Simulation summary

r2SCAN predicts that NiAl35As36 (P-3m1) has a density of 4.74 g/cm³, an energy above competing phases of 320 meV/atom, a cohesive energy of 3.54 eV/atom and a states at Fermi level of 0.11 per eV per atom.

r²SCAN+rVV10 gives In₂Te₃ (No. 9) a density of 5.64 g/cm³, an energy above competing phases of -6 meV/atom and a cohesive energy of 2.96 eV/atom. In the lab, In2Te3 (F-43m) shows a cohesive energy of 2.72 eV per atom (heats of formation). In the lab, In2Te3 (sphalerite, F-43m) shows a density of 5.8 g/cm³ (high-temperature form).

vdW-DF3-opt2 predicts that Na₂AsSe₂S (No. 12) has a density of 3.33 g/cm³ and an energy above competing phases of 56 meV/atom.

r2SCAN gives Nb₃₆OsSi₂₃ (No. 25) a density of 7.25 g/cm³, an energy above competing phases of 51 meV/atom, a cohesive energy of 6.46 eV/atom and a states at Fermi level of 0.56 per eV per atom.